First-principles data

InGa3As4 [P3m1] / r2SCAN meta-GGA / density: 5.348 g/cm³ / mean distance to the nearest neighbour: 2.479 Å / lattice constant a: 4.073 Å / lattice constant c: 13.48 Å / mean distance from the In site to its 4 nearest neighbours: 2.587 Å
Nb4Sn4BiSb3 [I4mm] / r2SCAN meta-GGA / density: 8.851 g/cm³ / mean distance to the nearest neighbour: 2.917 Å / lattice constant a: 5.615 Å / lattice constant c: 16.91 Å / mean distance from the Sn site to its 8 nearest neighbours: 2.882 Å
Pb4Cu4TeSSe4 [P-1] / r2SCAN meta-GGA / density: 7.759 g/cm³ / mean distance to the nearest neighbour: 2.580 Å / lattice constant a: 6.621 Å / lattice constant b: 7.403 Å / lattice constant c: 8.158 Å / mean distance from the Pb site to its first shell of neighbours: 3.319 Å
GaYN2 [P-3m1] / r2SCAN meta-GGA / density: 6.432 g/cm³ / mean distance to the nearest neighbour: 2.279 Å / lattice constant a: 3.260 Å / lattice constant c: 15.71 Å / mean distance from the Y site to its 6 nearest neighbours: 2.369 Å
Fe4ULiAs4 [Cmmm] / GGA-PBEsol / density: 8.634 g/cm³ / mean distance to the nearest neighbour: 2.420 Å / lattice constant a: 5.516 Å / lattice constant c: 5.495 Å / mean distance from the As site to its 5 nearest neighbours: 2.324 Å
plutonium monosulfide [Pm-3m] / GGA-PBEsol / density: 12.09 g/cm³ / mean distance to the nearest neighbour: 2.910 Å / lattice constant a: 3.360 Å / mean distance from the S site to its 8 nearest neighbours: 2.910 Å [experimental value: PuS (Fm-3m): density 10.61 g/cm³ (x-ray)]
NiIr8MoTa2 [P3m1] / r2SCAN meta-GGA / density: 18.63 g/cm³ / mean distance to the nearest neighbour: 2.568 Å / lattice constant a: 5.148 Å / lattice constant c: 7.976 Å / mean distance from the Ir site to its first shell of neighbours: 2.784 Å
Cd3MnTe4 [R3m] / HSE06 hybrid DFT / density: 5.394 g/cm³ / mean distance to the nearest neighbour: 2.815 Å / lattice constant a: 4.621 Å / lattice constant c: 45.08 Å / mean distance from the Mn site to its 4 nearest neighbours: 2.787 Å